Computed values

Task: estimate the DFT (LDA) result for a (010)-oriented film of Cl3 Li2 Tl1 (about 8 Å thick (on the ordered crystal's own axes), with Rb for the outermost Tl).
Answer: ionization energy 6.1 eV

Q: What does DFT (LDA) give for the (110) surface of LiI (space group Fm-3m) (6.3 Å film)?
A: The ionization energy is 5.7 eV.
In the lab, LiI (Fm-3m) shows an ionisation energy of 7.3 eV (photoemission threshold).

Task: estimate the r2SCAN+rVV10 result for Mn3 O6 Re1(010) surface (space group No. 14) (10.5 Å film) (remark: not the ground state; doubtful).
Answer: ionization energy 5.1 eV

Task: estimate the mBEEF result for ordered In₀.₄Al₀.₆P₀.₈Sb₀.₂(010) surface (space group No. 8) (8.2 Å film).
Answer: ionization energy 5.8 eV

Q: What does WC give for the (001) surface of AlSiP3 (space group Pnma) (6.1 Å film)?
A: The ionization energy is 5.1 eV.

Q: What does HISS give for Al5 As4 N1(010) surface (space group No. 8) (3.8 Å film)?
A: The ionization energy is 6.3 eV.

Task: estimate the HISS result for Cs2 Ni3 S4(110) surface (space group No. 69) (7.6 Å film).
Answer: ionization energy 3.7 eV

Q: What does DFT-r2SCAN give for Br3 Cs1 Pd1(010) surface (space group No. 12) (5.4 Å film)?
A: The ionization energy is 6.5 eV.

Q: What does DFT-PBEsol give for I2 K1 Tl1(112̄0) surface (space group No. 166) (9.8 Å film)?
A: The ionization energy is 5.2 eV.

Q: What does DFT-r2SCAN give for Ag1 Cr1 Se3 Sn1(010) surface (space group No. 63) (7.2 Å film)?
A: The ionization energy is 5.1 eV.

Q: What does DFT (LDA) give for Ni1 O6 Y2 Zn1(112̄0) surface (space group No. 148) (8.1 Å film)?
A: The ionization energy is 6.5 eV.

Task: estimate the r2SCAN+rVV10 result for a nanosheet of Se2 V1 (space group No. 187) (4 layers).
Answer: ionization energy 5.5 eV